compound & symmetry & system & theory & computed E$_g$ [eV] \\
\hline
monoclinic GeN$_2$OSi & #8 & ε = +3% along [010], all other strain components zero & HSE06@PBE & 4.62 \\